Q: What does HSE06 give for the (110) facet of TaMn2Ge in #225 (6.2 Å film)?
A: The mean density of states in a window of roughly ±0.2 eV centred on EF is 0.339 states/eV per atom, the spin polarisation of the electronic states near the Fermi level is -2.09 % and the largest local magnetic moment (spin contribution) is 4.022 μB.

Task: estimate the PBEsol result for the (100) facet of Re3Ru in #44 (4.1 Å film).
Answer: mean density of states in a window of roughly ±0.2 eV centred on EF 1.022 states/eV per atom

Task: estimate the r2SCAN result for the (001) surface of AuAgSn2 in P21/m (14.1 Å film) (remark: doubtful).
Answer: mean density of states in a window of roughly ±0.2 eV centred on EF 0.352 states/eV per atom

Q: What does HSEsol give for the (010) facet of CuInGa3 in #11 (5.8 Å film)?
A: The mean density of states in a window of roughly ±0.2 eV centred on EF is 0.320 states/eV per atom.